First-principles data

When Au5Ca (space group F-43m, no. 216) is calculated with DFT-PBE, the density of states within about 0.4 eV of the Fermi level is 0.310 states/eV per atom.